Computed values

Within r2SCAN+rVV10, the reaction Al(CH3)3(g) → Al(CH3)2* + CH3* (dissociative adsorption; Al(CH3)2 goes to the As atom and CH3 to the In atom) at two bonded surface atoms (bare In and bare As) on unpassivated clean InAs(110) surface (1.57 nm² surface cell) is found to have a length of the new Al-As bond in the product of 2.41 Å and a length of the new C-In bond in the product of 2.17 Å. The reaction Al(CH3)3(g) → Al(CH3)2* + CH3* (dissociative adsorption; Al(CH3)2 goes to the As atom and CH3 to the Ga atom) at two bonded surface atoms (bare Ga and bare As) on unpassivated clean GaAs(110) surface (1.35 nm² surface cell) was studied in r2SCAN+rVV10, where its length of the new Al-As bond in the product equals 2.44 Å and its length of the new C-Ga bond in the product equals 1.97 Å.